First-principles data

r²SCAN gives Pt15SiB16 (Cm) a net magnetic moment of 0.00 μB/atom.
r2SCAN+U predicts that orthoferrite TbFeO3 (remark: 4f moments left out) has a net magnetic moment of 0.00 μB/atom.
r2SCAN+rVV10 gives ScZr3N4 (Pm-3m) a net magnetic moment of 0.00 μB/atom.
rev-vdW-DF2 predicts that In3Te4 (R-3m) has a net magnetic moment of 0.00 μB/atom.
r²SCAN predicts that Ru15PtB24 (P3m1) has a net magnetic moment of 0.00 μB/atom.
GGA-PBEsol gives VNi8 (I4/mmm) (remark: the magnetic order is undecided) a net magnetic moment of 0.15 μB/atom.
r²SCAN gives CuTl2As (Cmcm) a net magnetic moment of 0.00 μB/atom.
r²SCAN predicts that Gd3MgRu2 (P4/mmm) has a net magnetic moment of 3.60 μB/atom.
r2SCAN+rVV10 gives In2HfBr6 (R-3) a net magnetic moment of 0.00 μB/atom.
r²SCAN predicts that TaCu (P4/nmm) has a net magnetic moment of 0.00 μB/atom.
r2SCANh gives Ag4BeGa3(SO4)8 (P1) (remark: the magnetic order is undecided) a net magnetic moment of 0.02 μB/atom.
r²SCAN gives Y2Zr3Ge4 (P21/c) a net magnetic moment of 0.00 μB/atom.